DFT results

crystal	system	method	remark	result
freestanding Hf0.5Zr0.5O2 membrane with (110) faces and 6 cation layers, derived from the tetragonal P42/nmc polymorph	indexed on a 3.6 × 3.6 × 5.2 Å cell, Hf and Zr in alternate planes, in-plane lattice relaxed, with areas as cut, bare	one-shot HSE06 on r²SCAN+rVV10 orbitals and geometries	this method missed its lab check; the k-mesh can miss a band edge	ionization energy from the bulk VBM averaged over both surfaces 8.98 eV
freestanding (111)-oriented monoclinic HfO2 (P21/c) thin film with a thickness of 3 cation layers	H2O uptake: 4 per 49 Å² per face	r²SCAN+rVV10	the same calculation in HSE06 missed its lab check; sensitive to the arrangement of H; the k-mesh can miss a band edge	ionization energy from the bulk VBM averaged over both surfaces 6.28 eV
vacuum-separated HfO2 (001) slab containing 6 cation planes and constructed from the non-centrosymmetric orthorhombic structure (space group Pca2_1)	P along [001], 1×2 supercell, 2 each of OH⁻ on the (+) polar surface and H⁺ on the (−) polar surface, Hf-site doping with 1 Ca plus 1 O vacancy per 52 Å² supercell, Ca in cation layer 1 counted from the (+) surface	r²SCAN+rVV10	not checked against measurements; sensitive to the arrangement of H; the k-mesh can miss a band edge	ionization energy (IE) of the surface toward which the polarization points 7.17 eV; ionisation energy I of the surface with negative bound charge 5.27 eV; E_vac − E_CBM at the positive polar face 3.54 eV; χ (P⁻ surface) 1.65 eV; calculated bandgap (counting any surface states) 3.6 eV
substrate-free ZrO2 film 8 cation layers thick, cut parallel to the (100) plane of the non-polar Pbcn crystal	indexed with a = 5.0 Å, b = 5.6 Å, c = 5.2 Å, no adsorbates	one-shot HSE06 on r²SCAN+rVV10 orbitals and geometries	not checked against measurements; the Pbcn crystal isn't quite a minimum; it may have no barrier to the lower form; only metastable; the k-mesh can miss a band edge	IP (average of both sides) 8.01 eV; electron affinity averaged over both surfaces 2.98 eV; calculated bandgap (counting any surface states) 5.0 eV
a free-standing (11-20) film of 5 cation layers cut from wurtzite (P63mc) AlN	bare	one-shot HSE06 on r²SCAN+rVV10 orbitals and geometries	this method missed its lab check; the k-mesh can miss a band edge	ionization energy from the bulk VBM averaged over both surfaces 6.93 eV
a free-standing (101) film of 6 cation layers cut from rutile (P42/mnm) TiO2	2×1 cell, with 1 × (O replaced by 2 F) on each face per 50 Å² cell	one-shot HSE06 on r²SCAN+rVV10 orbitals and geometries	this method missed its lab check; the k-mesh can miss a band edge	ionization energy from the bulk VBM averaged over both surfaces 8.34 eV